{"formula": "ordered Ga0.5Al0.5N", "sg": "P3m1", "case": "ordered, space group P3m1, 50% unlike pairs", "xc": "GGA-PBEsol", "ΔE relative to the P3m1 ordered structure (25% unlike pairs) [meV atom⁻¹]": 1.442}